With DFT-r2SCAN, we obtain for Cm₄TiO₄Se₄ [C2/m] a M_tot of 0.00 μB per formula unit.

With r2SCAN+U, we obtain for SrFeCmO₄ [I4mm] a M_tot of 0.00 μB per formula unit.

Calculations on Al₂AmCmO₆ [Imm2] with DFT-r2SCAN yield a M_tot of 1 μB per formula unit and a net magnetization of 0.11 T.

Calculations on SrEuCmNbO₆ [P1̄] with DFT-r2SCAN yield a M_tot of 7 μB per formula unit and a net magnetization of 0.56 T.